At the DFT (r2SCAN) level, a H–vacancy defect pair (H<sub>i</sub>–V<sub>O</sub>) in tetragonal rutile tin(IV) oxide (C2v-symmetric defect, net charge +1) (remark: the H fills the vacancy) shows an average distance between the defect H atom and 3 neighboring Sn atoms of 2.140 Å and a total spin moment m<sub>spin</sub> of 0 μB.